bare Ru(0001), surface Ru atom (bonded to 9 Ru, and to W of the adsorbate; level with the adsorbate-free surface's top heavy atom) beside the adsorbed product of the step W(CO)6 → W(CO)5* + CO*, coverage 0.99 per nm²
functional: PBEsol ΔSCF on r2SCAN+rVV10 geometries
remark: its lab check passed, but had no case like this; the product may have lower forms
E$_B$(Ru 3d5/2) (E$_F$ = 0, calibrated to one experimental line): 279.70 eV
Ru 3d5/2 binding energy shift relative to the substrate peak: -0.30 eV